Computed values

Formula	Symmetry	Case	Theory	Result
MgZnO2	C2/m	-1.5% biaxial strain parallel to (001)	PET-MAD-S 1.6 (machine-learned potential)	energy relative to the unstrained structure 4.988 meV atom⁻¹; direction-averaged in-plane stress σip (positive for tension) -5.718 GPa
In3Ga2Sb5	I-4m2	shear strain of +4.5% between the [110] and [001] directions	DFT-PBEsol	energy relative to the unstrained structure 6.108 meV atom⁻¹; τ 1.358 GPa
FeCo4Cu3	Pmmm	+3% biaxial strain in the (100) plane, other dimensions held	PET-OMat-S (machine-learned potential)	energy relative to the unstrained structure 21.28 meV atom⁻¹; direction-averaged in-plane stress σip (positive for tension) 9.266 GPa
Mn2FeCo4Ni5	Pmm2	-1.5% biaxial strain parallel to (001)	MACE-MPA-0 (machine-learned potential)	energy relative to the unstrained structure 4.006 meV atom⁻¹; direction-averaged in-plane stress σip (positive for tension) -3.943 GPa